Relaxed structures from a DFT study of Sn on Ga's site near the interface of amorphous Al2O3 on amorphous InGa3Zn2O8

They can include metastable forms and reference structures, such as a clean host or a free molecule. Learned potentials proposed many of the starting structures, and made any amorphous part.

A periodic cell (Al52Ga30In10O158Zn20), relaxed in r2SCAN:
270
Lattice="11 0 0 0 11 0 0 0 25.3497" pbc="T T T"
O 7.786 9.384 0.237
Ga 8.343 4.006 0.274
O 0.211 9.935 0.268
In 2.443 3.969 0.458
Zn 3.479 0.871 0.572
Zn 7.353 0.28 0.75
O 5.591 7.239 0.84
Ga 9.52 9.133 0.922
Ga 5.473 5.264 0.976
Ga 3.338 7.41 1.031
O 5.685 3.158 1.237
O 3.622 5.54 1.154
O 8.877 5.551 1.234
O 1.44 7.79 1.202
In 10.918 6.237 1.279
O 3.296 10.161 1.447
O 8.941 2.897 1.607
O 0.275 0.988 1.748
O 2.89 2.358 1.727
Zn 10.88 2.881 1.733
Zn 1.455 9.826 1.857
O 8.842 10.61 2.15
O 5.989 0.256 2.332
O 9.786 7.865 2.331
O 0.72 4.492 2.36
Ga 5.93 2.106 2.676
O 5.924 5.515 2.812
O 3.852 8.002 2.788
Zn 8.271 6.438 2.915
Ga 4.267 10.237 2.961
Ga 10.19 0.416 3.172
O 7.175 8.004 3.217
Zn 8.657 3.736 3.285
Ga 5.517 7.299 3.264
Ga 2.77 2.045 3.514
O 0.381 9.899 3.533
In 7.33 9.981 3.639
O 0.955 6.804 3.811
O 2.988 0.27 3.931
O 7.254 2.468 3.86
Zn 4.713 4.598 3.944
Ga 10.726 8.152 3.905
O 4.578 2.547 3.955
Ga 1.217 4.898 4.096
O 9.974 1.992 4.189
O 8.588 5.226 4.417
Zn 2.792 7.201 4.351
O 5.332 9.787 4.381
O 3.02 5.217 4.556
O 1.684 2.898 4.688
O 8.791 10.79 4.885
Zn 1.727 10.343 4.967
O 4.915 7.222 5.122
Ga 8.28 1.6 5.154
O 9.955 8.018 5.518
Ga 5.37 2.498 5.704
O 5.734 4.316 5.675
O 2.635 8.706 5.683
Zn 10.644 3.018 5.806
O 0.428 4.815 5.812
Ga 4.517 8.901 5.823
O 6.58 1.138 5.979
In 7.651 4.934 6.37
O 8.752 2.879 6.455
Zn 4.637 5.891 6.527
O 0.625 10.239 6.5
In 2.344 3.776 6.59
Zn 10.592 6.435 6.572
In 9.442 9.635 6.712
O 3.992 2.356 6.913
O 7.361 9.306 6.922
O 4.72 10.067 7.178
Ga 6.376 10.791 7.255
O 0.812 2.544 7.534
O 3.139 5.368 7.536
O 8.935 6.087 7.483
Ga 1.655 8.833 7.498
O 6.12 6.398 7.633
Zn 0.459 0.63 7.801
O 9.426 0.462 7.976
O 0.646 7.343 7.969
O 7.013 3.947 8.348
O 3.236 8.332 8.371
In 8.177 2.203 8.472
O 6.31 1.065 8.647
Ga 4.58 1.875 8.629
In 7.319 7.916 8.595
O 9.268 8.909 8.833
Zn 2.793 6.532 9.047
O 0.86 9.773 9.016
Ga 4.242 9.648 9.131
O 3.592 0.426 9.161
Ga 5.911 5.239 9.165
Zn 8.966 5.283 9.239
Ga 0.385 2.921 9.353
O 9.613 3.418 9.551
Ga 10.858 8.051 9.638
O 4.586 3.347 9.686
O 6.024 9.428 9.65
Ga 9.765 10.7 9.794
O 0.258 1.15 9.946
O 1.643 4.155 9.901
O 7.358 6.251 9.939
O 4.506 6.132 10.045
Zn 1.92 0.057 10.127
O 10.047 6.485 10.414
Zn 6.562 0.098 10.547
O 8.393 0.898 10.47
O 1.618 7.209 10.636
Ga 3.167 3.465 10.819
O 10.355 9.49 11.112
O 3.128 9.718 11.062
In 0.584 5.442 11.312
O 2.553 1.81 11.467
In 9.243 2.488 11.697
Zn 8.072 6.291 11.765
O 5.478 0.94 11.941
Ga 4.558 6.324 11.859
Ga 2.218 8.389 11.967
O 0.043 3.515 12.08
O 8.296 4.365 12.146
Zn 3.728 0.222 12.235
O 3.519 4.703 12.152
O 6.195 6.843 12.451
Ga 1.151 1.508 12.7
O 10.371 1.036 12.876
O 3.54 7.485 12.941
O 8.593 7.841 12.939
Ga 9.992 9.084 12.856
O 0.774 8.365 13.197
O 2.092 10.974 13.347
Ga 6.235 1.78 13.358
O 0.595 5.64 13.389
Ga 6.835 8.208 13.543
O 8.072 2.014 13.606
O 6.038 3.598 13.64
Zn 4.155 4.035 13.786
Al 7.876 4.021 13.82
O 6.634 9.998 13.768
Al 0.195 4.003 13.893
O 1.397 2.701 14.037
Al 0.754 7.044 14.389
O 9.732 9.983 14.459
Ga 9.499 0.89 14.6
O 9.563 3.914 14.619
O 7.56 5.556 14.784
Al 3.806 7.467 14.786
O 4.263 5.663 14.988
Al 2.066 10.427 15.024
O 5.56 1.314 15.083
O 5.807 7.58 15.08
O 3.421 9.251 15.081
O 2.181 6.769 15.31
Al 6.529 10.803 15.299
O 10.379 7.25 15.435
O 3.36 3.379 15.516
Al 5.934 5.75 15.592
Al 1.543 2.453 15.807
O 0.9 4.254 15.842
Al 8.799 6.469 15.766
O 8.106 0.337 15.93
Al 2.612 5.082 15.858
O 2.36 0.883 15.992
O 10.602 1.85 15.952
Al 9.988 8.982 15.976
O 0.753 9.634 15.995
Al 4.87 2.643 16.145
O 8.284 8.193 16.075
Al 9.857 3.51 16.397
O 5.886 4.085 16.457
O 5.787 9.786 16.508
Al 6.611 8.181 16.728
Al 4.122 9.336 16.716
O 9.058 5.139 16.947
O 8.167 2.837 16.988
O 4.167 7.63 17.049
O 6.764 6.335 17.162
Al 7.38 4.391 17.372
Al 8.051 1.173 17.486
O 4.421 1.909 17.645
O 2.681 5.266 17.61
O 1.668 2.534 17.742
Al 1.249 9.612 17.717
O 3.002 10.173 17.667
Al 2.794 0.995 17.888
Al 2.959 6.952 18.135
O 10.264 9.105 18.053
O 10.444 3.453 18.192
O 1.495 7.945 18.2
O 6.622 0.599 18.348
Al 1.292 4.307 18.334
O 1 0.184 18.548
O 9.45 0.785 18.49
Al 0.025 1.765 18.476
O 6.925 8.515 18.457
O 0.226 5.716 18.582
Al 9.562 5.048 18.934
Al 7.335 6.813 18.924
Al 10.851 7.428 18.913
O 7.59 4.769 19.093
O 9.088 6.858 19.051
Al 5.221 1.552 19.216
Al 9.525 10.207 19.327
Al 6.459 10.045 19.362
O 3.486 0.94 19.66
O 4.821 9.344 19.686
O 3.523 6.785 19.784
O 6.021 2.917 20.15
O 1.949 4.226 20.075
O 6.034 6.434 20.083
O 0.555 1.88 20.204
O 8.028 10.044 20.23
Al 1.061 0.133 20.441
Al 6.215 4.702 20.536
O 5.784 0.466 20.643
O 0.266 7.51 20.643
O 2.2 9.743 20.601
O 9.844 4.709 20.67
Al 4.976 7.815 20.651
O 10.522 10.288 20.742
Al 3.873 10.489 20.676
Al 2.992 5.485 20.827
Al 1.331 3.021 21.244
O 4.43 4.624 21.431
Al 6.614 1.829 21.511
Al 0.085 5.856 21.51
Al 1.796 8.15 21.529
O 6.315 8.529 21.668
O 1.837 6.232 21.929
O 3.654 8.152 21.902
Al 7.651 9.558 21.898
O 8.292 2.349 22.024
O 7.241 4.886 22.053
O 1.047 0.412 22.236
O 2.73 2.46 22.247
Al 8.939 4.22 22.16
O 0.413 3.941 22.41
O 3.965 10.935 22.5
Al 10.679 10.184 22.568
Al 4.163 3.404 22.694
O 9.834 6.066 22.75
O 9.148 9.069 22.725
O 7.138 0.083 22.87
O 5.662 2.476 22.877
Al 2.511 0.832 23.009
O 0.867 8.838 23.028
Al 8.454 1.331 23.501
Al 6.621 5.759 23.473
Al 4.239 7.896 23.512
O 5.048 6.382 23.564
Al 9.283 7.486 23.555
Al 5.413 10.79 23.552
O 9.986 0.494 23.862
O 9.257 3.85 23.983
Al 0.03 4.002 24.093
O 7.624 7.101 24.078
O 5.401 9.133 24.176
O 4.035 3.474 24.463
O 2.892 8.018 24.64
O 2.053 0.616 24.655
Al 5.737 2.607 24.799
Al 1.066 8.418 24.782
O 5.159 0.859 24.938
O 7.526 1.875 24.916
O 6.641 4.579 24.881
O 0.899 5.216 25.02
O 10.286 7.73 24.997
O 0.492 2.642 25.116
Al 6.6 8.181 25.087
Al 0.35 0.795 25.216

A periodic cell (Al104Ga59In20O316SnZn40, charge +1), relaxed in HSE06:
540
Lattice="11 11 0 -11 11 0 0 0 25.3497" pbc="T T T"
Ga -2.62 4.024 0.245
O -3.193 9.397 0.235
O 7.845 9.377 0.201
Ga -2.632 14.963 0.227
O 0.241 20.939 0.236
O 0.225 9.938 0.268
In 2.484 3.955 0.41
In 2.523 14.961 0.391
Zn -7.468 11.873 0.508
Zn -3.739 11.269 0.639
O 5.642 7.187 0.717
Zn 7.503 11.308 0.73
Zn 3.531 11.768 0.674
O -5.239 7.251 0.909
Ga 3.42 7.363 0.939
Ga -1.462 9.143 0.917
Ga 5.525 16.263 0.92
Ga -1.444 20.107 0.915
Ga -5.47 16.247 0.95
Ga 3.242 18.392 1.026
O 3.677 5.505 1.061
O -2.133 16.546 1.139
O 3.672 16.562 1.107
O -2.039 5.536 1.23
O 1.496 7.771 1.156
O -5.237 14.154 1.2
O 5.726 14.2 1.178
In -0.112 17.215 1.19
O 1.407 18.779 1.184
In -0.016 6.241 1.288
O -7.692 10.193 1.432
O -2.074 2.891 1.591
O -1.956 13.921 1.58
O 0.308 0.992 1.713
Zn -0.12 2.88 1.653
O 0.313 12.028 1.704
O -8.045 13.361 1.673
O 2.899 13.381 1.694
Zn -0.014 13.939 1.663
Zn -9.537 9.911 1.83
O 3.237 10.23 1.769
Zn 1.409 9.762 1.864
O 8.945 10.548 2.127
O -2.128 10.626 2.157
O 0.741 4.456 2.319
O -1.172 7.892 2.342
O -5.005 11.273 2.274
O 6.282 11.398 2.259
O -1.155 18.815 2.311
O 0.71 15.589 2.371
Ga 6.024 13.155 2.615
O 3.936 7.889 2.663
O -7.127 8.006 2.714
Ga -5.019 13.122 2.651
O -5.042 5.515 2.767
O -5.013 16.498 2.77
Zn -2.675 6.491 2.858
Ga -6.709 10.314 2.926
Zn -2.719 17.403 2.851
Ga -5.419 7.335 3.016
O 7.224 8.016 3.12
Ga 10.222 11.421 3.134
Ga -0.757 11.459 3.092
Ga 5.588 7.286 3.241
Zn -2.32 3.759 3.257
O -3.782 8.034 3.279
Zn -2.293 14.666 3.285
Ga 3.828 9.942 3.454
In 7.264 10.006 3.523
Ga -8.156 13.071 3.457
Ga 2.802 13.087 3.487
O 0.401 20.914 3.529
O 0.343 9.922 3.572
In -3.646 10.031 3.563
O 0.921 6.752 3.752
O -3.664 13.345 3.831
O 4.625 13.642 3.848
Ga -0.254 8.139 3.946
O -8.004 11.296 3.897
O -6.354 13.543 3.929
Zn 4.722 15.662 3.888
O 1.036 17.87 3.945
Ga -0.256 19.162 3.885
Ga 1.244 4.84 4.047
O 7.221 13.592 3.951
Zn -6.17 15.65 4.037
Ga 1.271 15.946 4.093
O -1.04 1.952 4.204
Zn 2.825 7.106 4.168
O 2.881 11.437 4.197
O -0.981 12.896 4.256
Zn 2.876 18.294 4.338
O -2.307 5.278 4.352
O 5.377 9.767 4.428
O -5.639 9.91 4.353
O -2.36 16.199 4.359
O 3.041 5.172 4.465
O 1.719 2.849 4.627
O 1.735 14.051 4.591
O 3.1 16.288 4.699
O 2.886 8.921 4.901
O 8.694 10.774 4.869
O 4.994 7.126 5.032
O -6.07 7.338 5.032
Zn -9.29 10.424 4.958
O -2.317 10.713 5.002
Zn 1.578 10.362 5.088
Ga 8.277 12.59 5.141
Ga -2.677 12.556 5.204
Ga 5.503 13.607 5.524
O -1.068 19.05 5.496
O 5.88 15.426 5.648
O -0.826 8.096 5.656
O -8.311 8.83 5.695
Ga -5.595 13.434 5.687
O -5.143 15.213 5.696
Zn -0.39 3.024 5.825
O 0.493 4.743 5.76
Ga -6.433 9.007 5.758
Zn -0.299 14.011 5.847
O 0.531 15.834 5.837
Ga 4.506 8.773 5.898
O 6.593 12.217 6.008
O -4.367 12.121 6.069
In -3.195 4.979 6.265
In -3.26 15.917 6.314
Zn 4.722 16.972 6.344
O -2.291 2.882 6.475
In 2.377 3.678 6.504
O -2.214 13.86 6.473
In 2.421 14.908 6.533
Zn -0.376 17.45 6.473
O 0.588 21.245 6.496
Zn 4.707 5.992 6.598
Zn -0.211 6.387 6.61
In 9.291 9.648 6.641
In -1.543 9.724 6.746
O 4.106 13.567 6.738
O 0.715 10.308 6.776
O -7.01 13.211 6.824
O 7.195 9.369 6.962
O 4.471 10.344 7.063
Ga 6.202 10.868 7.189
O -6.06 9.873 7.282
O -3.475 9.274 7.414
Ga -4.492 10.792 7.356
O 0.938 13.545 7.426
O -1.862 16.841 7.449
Ga 1.676 19.889 7.422
O 0.762 2.523 7.504
O -1.842 5.854 7.458
O 4.101 7.85 7.544
O -4.622 17.279 7.542
O 3.398 5.019 7.551
O -4.906 6.341 7.686
O 1.243 7.063 7.712
Zn 1.692 11.691 7.688
O 3.531 16.245 7.729
Zn 0.343 0.632 7.768
O 0.752 18.319 7.879
Ga 1.068 8.803 7.95
O 9.305 11.435 7.98
O -1.851 11.394 8.079
O -7.796 8.381 8.388
Ga 4.521 13.043 8.454
In -2.84 13.196 8.511
In 8.069 13.24 8.479
O -3.927 4.115 8.623
In 7.156 7.98 8.587
O 6.154 12.131 8.633
Ga -6.501 12.817 8.568
O -3.835 14.969 8.582
O -0.674 9.036 8.686
Ga 4.139 9.313 8.657
O -4.762 12.05 8.719
O -1.82 19.847 8.726
Zn 2.824 6.409 8.792
In -4.461 7.996 8.774
O 2.348 9.668 8.886
O 2.999 12.261 8.945
Ga 5.399 15.988 8.889
O -7.634 11.428 8.995
Zn 2.866 17.598 9.036
O 0.85 20.721 9.015
Zn -2.184 5.241 9.239
Ga -6.948 9.737 9.249
Ga 0.448 13.727 9.237
Zn -2.081 16.168 9.217
Ga -4.991 16.282 9.153
Ga 0.318 2.918 9.31
O 5.789 9.466 9.523
O -1.45 3.349 9.574
O -1.274 14.288 9.577
Sn -0.158 19.025 9.606
O -6.431 14.174 9.732
O 4.597 14.429 9.672
Ga 9.622 10.806 9.811
Ga -1.208 10.905 9.797
O 0.14 1.119 9.881
O 1.641 4.042 9.873
O 4.564 6.098 9.946
O -5.258 9.519 9.944
O 0.378 11.92 9.853
O 1.626 15.02 9.916
O -3.594 17.374 9.922
O -6.318 6.333 10.025
O -3.021 7.202 9.974
Ga -1.307 7.92 10.028
Zn -9.188 11.126 10.169
Zn 2.185 11.135 10.327
O -0.914 17.35 10.389
O -0.813 6.23 10.455
Zn 6.339 11.132 10.501
O 8.238 11.926 10.467
O -2.64 11.997 10.549
Zn -4.49 11.231 10.63
O 1.622 18.165 10.636
O 2.093 6.999 10.722
Ga 3.151 3.363 10.8
Ga 3.141 14.36 10.819
O -1.179 9.483 11.105
O -7.991 9.758 11.079
O -0.82 20.491 11.068
In 0.846 5.42 11.32
In 0.601 16.307 11.303
O 3.116 9.803 11.362
O -8.543 12.734 11.463
O 2.573 12.799 11.629
In -1.794 2.54 11.682
In -1.778 13.535 11.742
Zn -2.985 6.286 11.824
Ga 4.397 6.354 11.761
Zn -3.093 17.285 11.795
Ga 4.565 17.324 11.859
Ga 2.247 8.348 11.989
O -5.601 11.97 12.05
O 5.404 11.959 12
Ga 2.204 19.37 11.991
O 0.023 3.518 12.076
O -2.795 4.39 12.128
O 3.468 4.659 12.1
O 3.57 15.693 12.07
O 0.025 14.481 12.161
O -2.729 15.395 12.175
Zn -7.335 11.223 12.32
O -4.803 6.879 12.417
O 6.059 6.876 12.401
Zn 3.755 11.15 12.59
Ga 1.085 1.512 12.739
O -0.694 1.039 12.842
Ga 1.127 12.514 12.813
O -7.464 7.485 12.936
Ga -1.085 9.112 12.936
O -0.652 12.021 12.893
O -2.514 18.873 12.908
Ga -1.099 20.075 12.863
O 3.521 7.462 13.031
O -2.415 7.807 13.037
O 0.681 8.337 13.089
O 0.699 19.341 13.125
O 0.639 5.628 13.386
O -8.978 10.972 13.39
Ga -4.786 12.822 13.42
Ga 6.219 12.812 13.374
O 0.624 16.628 13.361
Ga 6.717 8.213 13.518
O 2.027 11.023 13.523
Ga -4.18 8.223 13.571
O -2.943 13.054 13.638
O 8.05 13.06 13.59
O -4.976 14.632 13.686
O 6.006 14.621 13.662
Al -3.156 4.037 13.824
O -4.348 10.01 13.8
O 6.542 10.004 13.779
Zn -6.849 15.117 13.774
Zn 4.121 15.065 13.778
Al 0.166 4.012 13.867
Al -3.138 15.044 13.852
O 1.371 2.717 14.042
Al 0.184 15.026 13.952
O 1.392 13.741 14.097
Al 0.74 7.054 14.352
Al 0.73 18.041 14.352
O -1.265 10.007 14.522
O 9.718 9.992 14.455
O -1.458 3.959 14.6
Ga -1.515 11.918 14.632
Ga 9.466 11.91 14.59
O -1.452 14.957 14.65
O -3.465 5.569 14.788
Al -7.209 7.48 14.821
O -3.462 16.579 14.798
Al 3.782 7.478 14.859
O 4.237 5.676 15.037
O 4.248 16.682 14.986
O -5.198 7.587 15.082
O 5.802 7.586 15.103
O -7.582 9.274 15.068
O 3.421 9.283 15.125
Al -8.947 10.441 15.063
O -5.448 12.33 15.124
O 5.526 12.329 15.087
Al 2.059 10.451 15.162
O 2.139 6.786 15.323
Al -4.474 10.821 15.327
Al 6.487 10.812 15.31
O 2.155 17.783 15.281
O -0.627 7.267 15.408
O -0.65 18.253 15.381
O 3.336 3.399 15.508
O 3.35 14.414 15.529
Al -5.084 5.758 15.609
Al -5.086 16.763 15.62
Al -2.201 6.477 15.743
Al 1.524 2.473 15.809
Al -2.221 17.479 15.777
O -0.428 1.869 15.908
O 0.865 4.254 15.864
Al 2.575 5.095 15.862
O -2.903 11.37 15.946
O 8.072 11.367 15.899
Al 1.527 13.489 15.858
O 0.884 15.291 15.869
Al 2.595 16.108 15.867
Al -1.004 8.976 16.019
O -8.661 11.905 16.002
O -0.414 12.885 15.956
Al -1.012 19.978 15.966
O 0.742 20.625 15.995
O -2.706 8.191 16.102
O 0.741 9.635 16.058
O 2.349 11.932 16.071
O -2.702 19.205 16.099
Al -6.156 13.676 16.16
Al 4.85 13.665 16.162
Al -1.138 3.535 16.383
Al -1.161 14.53 16.426
O -5.214 9.781 16.514
O 5.784 9.786 16.531
O -5.126 15.104 16.485
O 5.878 15.098 16.466
Al -4.378 8.187 16.739
Al 6.631 8.195 16.739
Al -6.882 9.347 16.709
Al 4.122 9.338 16.765
O -1.948 5.158 16.936
O -2.831 2.856 16.974
O -6.878 7.634 17
O 4.122 7.623 17.027
O -2.842 13.859 17.007
O -1.949 16.16 16.962
O -4.258 6.347 17.171
O -4.233 17.351 17.173
Al -3.616 4.405 17.364
Al -3.625 15.413 17.386
Al -2.951 12.197 17.505
Al 8.049 12.192 17.468
O 2.654 5.27 17.608
O -8.016 10.18 17.642
O 2.671 16.294 17.611
O 1.648 2.539 17.742
O 2.977 10.185 17.674
O -6.596 12.923 17.651
O 4.413 12.93 17.663
Al 1.232 20.614 17.721
Al 1.235 9.619 17.78
O 1.654 13.57 17.778
Al -8.218 12.004 17.887
Al 2.785 12.016 17.922
Al 2.931 6.948 18.134
O -0.736 9.116 18.09
Al 2.952 17.971 18.139
O -0.726 20.11 18.051
O -0.567 3.463 18.188
O 1.481 7.947 18.233
O -0.569 14.473 18.21
O 1.492 18.956 18.216
Al 1.271 4.314 18.328
O -4.38 11.602 18.347
O 6.628 11.613 18.336
Al 1.293 15.334 18.349
Al 0.024 1.781 18.483
O -4.083 8.516 18.466
O 6.923 8.518 18.469
O -10 11.192 18.545
O -1.546 11.814 18.503
O 9.46 11.797 18.455
Al 0.024 12.798 18.518
O 0.214 5.722 18.592
O 0.992 11.212 18.576
O 0.224 16.729 18.598
Al -1.444 5.056 18.941
Al -3.664 6.817 18.927
Al -0.16 7.428 18.941
Al -3.658 17.823 18.939
Al -0.149 18.437 18.938
Al -1.439 16.065 18.951
O -3.411 4.778 19.086
O -1.917 6.859 19.06
O -3.405 15.788 19.102
O -1.908 17.87 19.07
Al -5.779 12.551 19.209
Al 5.23 12.552 19.217
Al -1.454 10.243 19.343
Al 9.544 10.23 19.306
Al -4.533 10.051 19.375
Al 6.463 10.055 19.376
O 4.805 9.36 19.635
O -6.178 9.352 19.67
O -7.512 11.933 19.653
O 3.49 11.94 19.673
O 3.542 6.784 19.763
O 3.553 17.802 19.77
O 1.954 4.239 20.06
O -4.945 6.445 20.104
O 6.04 6.438 20.088
O -4.96 13.913 20.126
O 1.991 15.248 20.073
O 0.565 1.886 20.201
O -2.953 10.057 20.22
O 8.054 10.078 20.203
O 0.576 12.906 20.235
O 6.025 13.922 20.153
Al -9.922 11.137 20.43
Al 1.076 11.159 20.466
Al -4.782 15.702 20.527
Al 6.231 15.707 20.534
Al -6.002 7.834 20.645
Al 4.982 7.831 20.611
O -8.787 9.742 20.6
O 2.183 9.746 20.584
O -5.205 11.467 20.636
O 5.805 11.466 20.622
O -1.151 4.711 20.674
O 0.26 7.509 20.662
Al -7.12 10.488 20.666
Al 3.862 10.467 20.67
O -1.139 15.708 20.677
O 0.277 18.505 20.658
O -0.461 21.295 20.721
Al 3.012 5.487 20.809
O -0.471 10.334 20.764
Al 3.024 16.511 20.824
Al 1.355 3.028 21.223
Al 1.395 14.038 21.242
O 4.438 4.598 21.394
O 4.458 15.652 21.442
Al 0.115 5.84 21.512
Al 1.8 8.153 21.52
Al -4.354 12.832 21.48
Al 6.64 12.819 21.492
Al 0.121 16.838 21.519
Al 1.81 19.151 21.526
O 6.321 8.595 21.585
O -4.674 8.582 21.65
O 1.869 6.25 21.907
O -7.32 8.151 21.903
O 3.666 8.199 21.86
Al -3.31 9.572 21.89
Al 7.673 9.583 21.866
O 1.872 17.257 21.921
O -3.744 4.899 22.047
O -2.684 13.355 21.986
O 8.312 13.363 21.991
O -3.748 15.882 22.033
Al -2.058 4.22 22.148
Al -2.06 15.227 22.142
O -9.941 11.412 22.22
O -8.251 13.45 22.213
O 1.093 11.413 22.259
O 2.77 13.457 22.258
O 0.468 3.972 22.388
O 0.499 14.995 22.384
O -7.017 10.935 22.486
O 3.991 10.932 22.477
Al -0.307 21.184 22.543
Al -0.293 10.199 22.578
O -1.819 9.08 22.716
Al -6.812 14.38 22.655
Al 4.209 14.399 22.668
O -1.836 20.074 22.686
O -1.121 6.06 22.763
O 7.165 11.106 22.832
O -5.312 13.458 22.842
O -1.136 17.052 22.755
O -3.815 11.096 22.854
O 5.691 13.457 22.857
O 0.881 8.838 23.026
Al -8.473 11.832 22.977
Al 2.559 11.827 23.035
O 0.882 19.847 23.014
O 5.057 6.4 23.439
Al -4.375 16.771 23.439
Al -4.335 5.794 23.459
Al -1.657 7.499 23.541
Al -6.744 7.933 23.52
Al 4.281 7.928 23.459
Al -5.544 10.8 23.498
Al 5.441 10.812 23.526
Al 8.481 12.349 23.463
Al -2.492 12.367 23.472
Al -1.698 18.492 23.514
O -5.888 6.451 23.646
O -0.976 11.507 23.849
O 10.002 11.496 23.831
O -1.691 14.805 23.938
O -1.711 3.838 23.956
O -3.325 7.135 24.035
O -3.361 18.114 24.006
Al 0.057 4.021 24.063
O 5.452 9.148 24.131
Al 0.076 14.998 24.052
O -5.572 9.158 24.175
O -6.938 14.433 24.421
O 4.105 14.521 24.424
O 2.945 8.062 24.608
O -8.918 11.63 24.623
O 2.903 19.04 24.644
O 2.121 11.57 24.684
Al 1.098 8.423 24.771
Al -5.218 13.627 24.753
Al 5.755 13.576 24.773
O -4.341 15.565 24.82
Al 1.069 19.439 24.765
O -4.286 4.632 24.859
O -5.752 11.851 24.912
O 5.128 11.866 24.907
O -3.423 12.916 24.883
O 7.547 12.882 24.867
O 0.935 5.201 25.015
O -0.684 7.741 25.001
Al -4.36 8.185 25.05
Al 6.649 8.194 25.043
O 0.947 16.189 25.007
O -0.698 18.737 24.96
O 0.5 2.638 25.069
O 0.571 13.637 25.054
Al 0.375 0.796 25.167
Al 0.409 11.796 25.196
